| formula | space group | system | theory | formation energy [eV] |
|---|---|---|---|---|
| LiWMoO11P2 | #8 | V_W (q = 0), tungsten chemical potential at its upper limit | r2SCAN+U | 11.4 |
| CsSbTeO6 | #74 | V_O (q = 0), oxygen chemical potential at its upper limit | HSE | 2.5 |
| Ni2GeO4 (nickel germanate) | #227 | V_Ni (q = 0), nickel chemical potential at its upper limit | r2SCAN+U | 5.0 |
| TlPdLa | #189 | V_Pd (q = 0), palladium chemical potential at its upper limit | r²SCAN | 1.3 |
| UCr2O6 | #162 | V_O (q = 0), oxygen chemical potential at its upper limit | r2SCAN+U | 4.0 |
| PtCuSbS2 | #36 | V_S (q = 0), sulfur chemical potential at its upper limit | r²SCAN | 1.8 |
| La3YO6 | R-3 | neutral La vacancy, La-rich | r²SCAN | 12.7 |
| CdMg2Se3 | #9 | V_Se (q = 0), selenium chemical potential at its upper limit | HSE | 3.5 |
| Fe2Te4O11 | #14 | V_Te (q = 0), tellurium chemical potential at its upper limit | r2SCAN+U | 5.4 |
| Sr3Ga3N5 | P-1 | neutral N vacancy, N-rich | r²SCAN | 2.5 |
| ZnMg3Te4 | #121 | V_Mg (q = 0), magnesium chemical potential at its upper limit | r²SCAN | 4.2 |
| BiInNb6 | #200 | V_In (q = 0), indium chemical potential at its upper limit | r2SCAN+rVV10 | 4.2 |